Computed values

Q: What does WC give for Cd3STe2 (Imm2)?
A: The elastic Debye temperature is 169.5 K.